ordered ScGa$_{4.5}$Al$_{0.5}$ [P4/mmm]; DFT (r2SCAN); optical reflectivity R at 450 nm 77 %; optical reflectivity R at 550 nm 79 %; optical reflectivity R at 633 nm 78 %; optical reflectivity R at 650 nm 79 %
Hf$_6$RuAs$_2$ [P-62m]; DFT (r2SCAN); optical reflectivity R at 450 nm 49 %; optical reflectivity R at 550 nm 51 %; optical reflectivity R at 633 nm 58 %; optical reflectivity R at 650 nm 59 %
Ca2NiRhGa [Imm2]; DFT (r2SCAN); optical reflectivity R at 450 nm 50 %; optical reflectivity R at 550 nm 51 %; optical reflectivity R at 633 nm 50 %; optical reflectivity R at 650 nm 50 %
Sc3Pd3Ge2Si [P-62m]; DFT (r2SCAN); optical reflectivity R at 450 nm 42 %; optical reflectivity R at 550 nm 44 %; optical reflectivity R at 633 nm 49 %; optical reflectivity R at 650 nm 48 %
Pt$_9$Si$_2$Sb [P4/mmm]; DFT (r2SCAN); optical reflectivity R at 450 nm 60 %; optical reflectivity R at 550 nm 62 %; optical reflectivity R at 633 nm 57 %; optical reflectivity R at 650 nm 55 %
Sc$_3$NiPd$_2$ [P4/mmm]; DFT (r2SCAN); optical reflectivity R at 450 nm 28 %; optical reflectivity R at 550 nm 39 %; optical reflectivity R at 633 nm 50 %; optical reflectivity R at 650 nm 51 %
Y$_4$Ni$_3$Bi$_8$ [P-4m2]; r2SCAN+rVV10; optical reflectivity R at 450 nm 46 %; optical reflectivity R at 550 nm 49 %; optical reflectivity R at 633 nm 50 %; optical reflectivity R at 650 nm 53 %
Sr$_3$Zn$_2$ [P4/mbm]; DFT (r2SCAN); optical reflectivity R at 450 nm 65 %; optical reflectivity R at 550 nm 68 %; optical reflectivity R at 633 nm 71 %; optical reflectivity R at 650 nm 71 %